Simulation summary

Task: estimate the r²SCAN result for ordered Fe-for-Al substitution (1 per 8 Al sites) in AlN in P6_3mc, #186 (wurtzite structure, neutral Al7FeN8 cell of symmetry P3m1, in tension along [0001], other stresses relaxed).
Answer: interatomic distance of the most elongated Al-N neighbor pair at 0% strain in tension 1.906 Å, interatomic distance of the most elongated Al-N neighbor pair at 1% strain in tension 1.915 Å, interatomic distance of the most elongated Al-N neighbor pair at 2.5% strain in tension 1.931 Å, interatomic distance of the most elongated Al-N neighbor pair at 5% strain in tension 1.964 Å, interatomic distance of the most elongated Al-N neighbor pair at 7.5% strain in tension 2.005 Å and interatomic distance of the most elongated Al-N neighbor pair at 10% strain in tension 2.055 Å